alpha-quartz silicon(IV) oxide, point defect Sc_Si, charge-state-specific ground-state geometry
functional: HSEsol
remark: not checked against measurements
lowest of the three principal elastic dipole components, charge -1, Fermi level pinned to the VBM (positive = lattice dilation): 0.5 eV
P2 (principal elastic dipole components ordered P1 ≤ P2 ≤ P3, positive = expansive), q = -1, EF = E_VBM: 3.7 eV
highest elastic dipole principal value for the defect with charge -1, Fermi level at the top of the valence band (expansion positive): 9.5 eV

a-InGaZnO4 at a low density of 4.75 g/cm³, O atom (bonded to 2 In, 1 Ga and 1 Zn; 3.90 Å from the defect) at interstitial H (charge -1; as H on metal; nearest metals In at 1.8 Å, Ga at 2.8 Å, In at 3.1 Å, In at 3.1 Å and Zn at 3.2 Å)
functional: r²SCAN
remark: such values missed their lab check; a learned potential made the glass; usually not the lowest form at this charge
¹⁷O C_Q: -2.31 MHz
EFG asymmetry parameter η: 0.83